Relaxed structures from a DFT study of CH3CHI adsorbed on Mo(110) precovered with 5.3 I per nm²

They can include metastable forms and reference structures, such as a clean host or a free molecule. Learned potentials proposed many of the starting structures, and made any amorphous part.

A slab (C2H4I7Mo64), relaxed in rev-vdW-DF2 with the first 32 atoms held:
77
Lattice="10.9074 0 0 -3.6358 10.2836 0 0 0 25" pbc="T T F"
Mo 0 0 6
Mo 2.727 0 6
Mo 5.454 0 6
Mo 8.181 0 6
Mo -0.909 2.571 6
Mo 1.818 2.571 6
Mo 4.545 2.571 6
Mo 7.272 2.571 6
Mo -1.818 5.142 6
Mo 0.909 5.142 6
Mo 3.636 5.142 6
Mo 6.363 5.142 6
Mo -2.727 7.713 6
Mo 0 7.713 6
Mo 2.727 7.713 6
Mo 5.454 7.713 6
Mo 0.909 1.285 8.226
Mo 3.636 1.285 8.226
Mo 6.363 1.285 8.226
Mo 9.089 1.285 8.226
Mo 0 3.856 8.226
Mo 2.727 3.856 8.226
Mo 5.454 3.856 8.226
Mo 8.181 3.856 8.226
Mo -0.909 6.427 8.226
Mo 1.818 6.427 8.226
Mo 4.545 6.427 8.226
Mo 7.272 6.427 8.226
Mo -1.818 8.998 8.226
Mo 0.909 8.998 8.226
Mo 3.636 8.998 8.226
Mo 6.363 8.998 8.226
Mo -0.898 2.566 10.433
Mo 4.55 2.57 10.441
Mo 6.383 5.158 10.434
Mo 5.46 7.708 10.448
Mo -3.617 10.28 10.448
Mo -0.931 10.278 10.42
Mo 5.45 0.001 10.463
Mo 8.183 0.013 10.453
Mo 7.273 2.546 10.455
Mo 1.829 2.585 10.46
Mo 0.914 5.136 10.483
Mo 3.609 5.133 10.45
Mo 9.085 5.145 10.477
Mo -0.008 7.728 10.483
Mo 2.722 7.722 10.47
Mo 8.175 7.702 10.47
Mo 5.466 3.872 12.543
Mo 0.868 1.276 12.621
Mo 3.673 1.276 12.553
Mo 9.114 1.253 12.622
Mo 0.059 3.83 12.611
Mo 8.215 3.871 12.576
Mo 4.57 6.398 12.569
Mo -0.983 6.462 12.625
Mo 3.598 8.979 12.59
Mo 6.326 8.961 12.555
Mo 0.799 9.068 12.629
Mo 6.393 1.309 12.705
Mo 2.773 3.848 12.695
Mo 1.831 6.402 12.717
Mo 7.247 6.415 12.739
Mo -1.778 8.989 12.812
I 4.558 2.59 14.873
I 5.664 7.484 14.93
I 2.096 8.331 14.916
I 1.4 4.644 15.024
I 8.643 5.284 14.973
C -1.899 8.948 15.035
I 8.019 1.221 15.157
H -2.856 8.447 15.24
I 1.019 0.809 15.348
H -0.569 7.679 16.133
C -0.986 8.697 16.218
H -0.147 9.403 16.267
H -1.535 8.747 17.174

A slab (C2H4I7Mo64), relaxed in rev-vdW-DF2 with the first 32 atoms held:
77
Lattice="10.9074 0 0 -3.6358 10.2836 0 0 0 25" pbc="T T F"
Mo 0 0 6
Mo 2.727 0 6
Mo 5.454 0 6
Mo 8.181 0 6
Mo -0.909 2.571 6
Mo 1.818 2.571 6
Mo 4.545 2.571 6
Mo 7.272 2.571 6
Mo -1.818 5.142 6
Mo 0.909 5.142 6
Mo 3.636 5.142 6
Mo 6.363 5.142 6
Mo -2.727 7.713 6
Mo 0 7.713 6
Mo 2.727 7.713 6
Mo 5.454 7.713 6
Mo 0.909 1.285 8.226
Mo 3.636 1.285 8.226
Mo 6.363 1.285 8.226
Mo 9.089 1.285 8.226
Mo 0 3.856 8.226
Mo 2.727 3.856 8.226
Mo 5.454 3.856 8.226
Mo 8.181 3.856 8.226
Mo -0.909 6.427 8.226
Mo 1.818 6.427 8.226
Mo 4.545 6.427 8.226
Mo 7.272 6.427 8.226
Mo -1.818 8.998 8.226
Mo 0.909 8.998 8.226
Mo 3.636 8.998 8.226
Mo 6.363 8.998 8.226
Mo 4.543 2.575 10.447
Mo 3.614 5.123 10.434
Mo 5.452 7.712 10.436
Mo -3.6 10.282 10.434
Mo -0.916 10.276 10.431
Mo 8.184 0 10.452
Mo 1.829 2.586 10.459
Mo 7.274 2.558 10.47
Mo 9.995 2.567 10.464
Mo 0.91 5.146 10.481
Mo 6.39 5.147 10.454
Mo 9.076 5.148 10.487
Mo -0.021 7.73 10.457
Mo 2.723 7.734 10.46
Mo 8.175 7.699 10.465
Mo 1.816 10.274 10.462
Mo 4.526 6.402 12.544
Mo 6.325 8.998 12.53
Mo 9.167 1.226 12.603
Mo 0.905 1.282 12.638
Mo 3.671 1.306 12.567
Mo 6.408 1.295 12.613
Mo 0.064 3.841 12.597
Mo 5.428 3.87 12.57
Mo 1.791 6.403 12.6
Mo -0.986 6.474 12.633
Mo 0.835 9.058 12.64
Mo 2.743 3.862 12.734
Mo 8.168 3.865 12.715
Mo 7.218 6.431 12.706
Mo 3.626 8.96 12.671
Mo -1.762 9.001 12.787
I 4.316 2.735 14.916
I 5.478 7.633 14.871
I 7.987 1.89 14.986
I 1.335 4.923 14.985
I 8.583 5.562 15.011
C -2.027 9.108 15.013
I 2.096 8.965 15.083
H -2.979 8.591 15.198
I 0.845 0.94 15.4
H -0.608 7.872 16.056
C -1.108 8.845 16.193
H -0.324 9.606 16.291
H -1.667 8.807 17.145

A slab (I6Mo64), relaxed in rev-vdW-DF2 with the first 32 atoms held:
70
Lattice="10.9074 0 0 -3.6358 10.2836 0 0 0 25" pbc="T T F"
Mo 0 0 6
Mo 2.727 0 6
Mo 5.454 0 6
Mo 8.181 0 6
Mo -0.909 2.571 6
Mo 1.818 2.571 6
Mo 4.545 2.571 6
Mo 7.272 2.571 6
Mo -1.818 5.142 6
Mo 0.909 5.142 6
Mo 3.636 5.142 6
Mo 6.363 5.142 6
Mo -2.727 7.713 6
Mo 0 7.713 6
Mo 2.727 7.713 6
Mo 5.454 7.713 6
Mo 0.909 1.285 8.226
Mo 3.636 1.285 8.226
Mo 6.363 1.285 8.226
Mo 9.089 1.285 8.226
Mo 0 3.856 8.226
Mo 2.727 3.856 8.226
Mo 5.454 3.856 8.226
Mo 8.181 3.856 8.226
Mo -0.909 6.427 8.226
Mo 1.818 6.427 8.226
Mo 4.545 6.427 8.226
Mo 7.272 6.427 8.226
Mo -1.818 8.998 8.226
Mo 0.909 8.998 8.226
Mo 3.636 8.998 8.226
Mo 6.363 8.998 8.226
Mo 0 0.031 10.424
Mo 4.551 2.565 10.448
Mo 9.993 2.573 10.433
Mo 6.383 5.164 10.442
Mo -0.921 10.257 10.411
Mo 8.177 0.009 10.473
Mo 7.273 2.548 10.47
Mo 1.821 2.572 10.473
Mo 0.921 5.135 10.485
Mo 3.61 5.131 10.459
Mo 9.083 5.142 10.48
Mo 0.02 7.707 10.457
Mo 2.724 7.722 10.486
Mo 5.455 7.715 10.455
Mo 8.176 7.712 10.471
Mo 1.821 10.282 10.474
Mo 0.906 1.276 12.575
Mo 3.636 1.254 12.573
Mo 9.149 1.26 12.632
Mo 0.047 3.823 12.611
Mo 5.46 3.876 12.558
Mo 8.21 3.889 12.604
Mo 4.574 6.408 12.579
Mo -0.961 6.457 12.599
Mo -1.833 9.004 12.581
Mo 0.798 9.044 12.615
Mo 3.582 8.985 12.643
Mo 6.366 9.012 12.584
Mo 6.405 1.307 12.711
Mo 2.774 3.843 12.701
Mo 1.821 6.402 12.728
Mo 7.249 6.438 12.738
I 4.534 2.538 14.872
I 5.665 7.62 14.91
I 1.379 4.556 15.024
I 8.663 5.435 14.978
I 1.908 8.34 14.999
I 8.096 1.343 15.161
